Formula & Symmetry & Method & Calculated excess of the least direct gap over the band gap in TASK [eV] \\
\hline
MoMgN$_{2}$ & P6$_{3}$/mmc, #194 & TASK & 0.98 \\
InAgSiS$_{4}$ & I$\bar{4}$, #82 & TASK & 0.20 \\
CaZr(BO3)2 & R-3 & TASK & 0.00 \\
HfAcF$_{7}$ & P2$_{1}$/m, #11 & TASK & 0.09 \\
ordered Na$_{0.2}$Li$_{0.8}$F & R$\bar{3}$m, #166 & TASK & 0.00 \\
Zn$_{2}$BaLi$_{2}$O$_{4}$ & P4/m, #83 & TASK & 0.00 \\
β2-ThNa$_{2}$F$_{6}$ & - & TASK & 0.04 \\
boron oxide & C2, #5 & TASK & 0.08 \\
elpasolite Rb2NaYF6 & Fm-3m & TASK & 0.00 \\
tetragonal InAgGeS4 & I-4, tetragonal & TASK & 0.10 \\